CuAg<sub>6</sub> (R-3), (10-11) surface plane, 14.2 Å film
functional: r2SCAN+SOC
density of states within about 0.2 eV of the Fermi energy: 0.291 states/eV per atom

AgNiPt<sub>4</sub> (P4/mmm)
functional: DFT-PBEsol
density of states within about 0.2 eV of the Fermi energy: 1.179 states/eV per atom
spin polarization around the Fermi energy: -10.05 %
Hill-averaged shear modulus G<sub>H</sub>: 77.51 GPa
Hill-averaged Young's modulus: 209.7 GPa
C11: 397.2 GPa
C12: 143.9 GPa

BaPt4Si4 (I4/m), (100) surface, 8.4 Å film
functional: r2SCAN+SOC
density of states within about 0.2 eV of the Fermi energy: 0.328 states/eV per atom

Sn<sub>4</sub>Pd (P4/nbm), (100) surface plane, 12.9 Å film
functional: hybrid DFT (HSE06)
density of states within about 0.2 eV of the Fermi energy: 0.441 states/eV per atom

double perovskite OsCuSr<sub>2</sub>O<sub>6</sub>, (100) surface plane, 10.7 Å film
functional: DFT-PBEsol
density of states within about 0.2 eV of the Fermi energy: 0.325 states/eV per atom
largest on-site spin moment: 0.502 μB

PdLaGe<sub>2</sub>Si (I4mm)
functional: rev-vdW-DF2
density of states within about 0.2 eV of the Fermi energy: 0.272 states/eV per atom

HfPd3, (0001) film, about 12 Å thick
functional: hybrid DFT (HSE06)
density of states within about 0.2 eV of the Fermi energy: 0.167 states/eV per atom

Cu<sub>4</sub>AuSc<sub>5</sub> (P4/mmm), (110) surface plane, 9.2 Å film
functional: DFT (r2SCAN)
density of states within about 0.2 eV of the Fermi energy: 0.892 states/eV per atom

AlAu<sub>2</sub>Pd<sub>2</sub> (I4/mmm)
functional: DFT (LDA)
density of states within about 0.2 eV of the Fermi energy: 0.291 states/eV per atom

Pd<sub>7</sub>Sc<sub>3</sub> (C2/m), (100) surface plane, 21.1 Å film
functional: DFT (r2SCAN)
density of states within about 0.2 eV of the Fermi energy: 0.343 states/eV per atom

Pt<sub>2</sub>TaS<sub>2</sub>Se<sub>4</sub> (Cm)
functional: HSE06+D3(BJ)
density of states within about 0.2 eV of the Fermi energy: 0.356 states/eV per atom

Ba3Au, (11-20) film, about 14 Å thick, with Pd for the outermost Au
functional: DFT (r2SCAN)
density of states within about 0.2 eV of the Fermi energy: 1.253 states/eV per atom